At the vdW-DF-cx level, Ca3SrO4 [Cmmm] shows a calculated E_gap of 3.41 eV.
At the optB88-vdW level, Al4GaSb4As [Imm2] shows a calculated min. direct gap of 0.656 eV.
According to r2SCAN meta-GGA, NbTiSi [I4/mmm] (in the unit cell of HfTiSi) has a lowest zone-center optical phonon frequency (negative if imaginary) of 105.0 1/cm.
According to SOGGA, V2CdCl6 [C2/m] (remark: not the ground state; doubtful) has a hole eff. mass (directional harmonic avg.) of 4.901 m_0.
At the r2SCAN meta-GGA level, SrCaSn2Te4 [P2/m] shows a conduction-band effective mass of 0.22 m_0.
According to r²SCAN+rVV10, GaSb3Se3Te3 [Pm] has a cell volume per atom of 28.8 A^3/atom.
At the DFT (PBEsol) level, NbRuAs [F-43m] shows a cell volume per atom of 17.1 A^3/atom.
At the DFT (PBEsol) level, Rb2PdAsP [P2_1/m] shows a compression modulus of 22 GPa.